CdHgS2 in P4/mmm was studied in MACE-MPA-0 (machine-learned potential), where its energy of mixing from CdS and HgS in the Fm-3m structure equals 7.708 meV/atom.